* Mg solute at the bcc Mo Σ13 (431)[-111] STGB, segregant areal density 0.99 nm^-2: r2SCAN (remark: this method missed its lab check) segregation energy from its most stable site in bulk Mo (negative if bound) (most stable site) -0.44 eV